PtNi3GeSi3 (Pm), +4.5% biaxial strain in the (010) plane, other dimensions held by DFT (PBEsol) → near-Fermi-level density of states (DOS, window half-width ≈ 0.2 eV) 0.367 states/eV per atom, E_strained − E_unstrained 54.97 meV/atom, ⟨σ∥⟩ (tension positive) 13.80 GPa
NiAl (P-3m1) by DFT (PBEsol) → near-Fermi-level density of states (DOS, window half-width ≈ 0.2 eV) 0.708 states/eV per atom, average Fermi velocity 3.715 10⁵ m/s, unscreened plasma energy averaged over polarisation directions 5.128 eV, in-plane Drude plasma frequency 5.138 eV, c-axis unscreened plasma energy 5.109 eV, direction-averaged resistivity scaling figure of merit (ρ0λ) 8.741 10⁻¹⁶ Ω m²
Sb2GaPAs2 (Imm2), on the lattice of In2GaPAs2 by PBE+D3(BJ) → near-Fermi-level density of states (DOS, window half-width ≈ 0.2 eV) 0.454 states/eV per atom
PbCuPF (P4/mmm), on the lattice of SnCuPF by r2SCAN meta-GGA → near-Fermi-level density of states (DOS, window half-width ≈ 0.2 eV) 0.150 states/eV per atom, average Fermi velocity 12.18 10⁵ m/s
cubic Co3Au (Pm-3m), uniaxial strain ∥ [111]: +3% by optB88-vdW → near-Fermi-level density of states (DOS, window half-width ≈ 0.2 eV) 1.061 states/eV per atom, average Fermi velocity 3.329 10⁵ m/s, degree of spin polarisation around EF -73.83 %, maximum local spin moment 1.652 μ_B
orthorhombic Zn3CTe (Pmmm), pressure: 16 GPa by PBEsol+SOC → near-Fermi-level density of states (DOS, window half-width ≈ 0.2 eV) 0.199 states/eV per atom
orthorhombic In2B2P3As (Pmm2) by DFT (PBEsol) → near-Fermi-level density of states (DOS, window half-width ≈ 0.2 eV) 0.085 states/eV per atom
trigonal Cd4As2S (P3m1), -3% equibiaxial strain in (0001) by r2SCAN meta-GGA → near-Fermi-level density of states (DOS, window half-width ≈ 0.2 eV) 0.104 states/eV per atom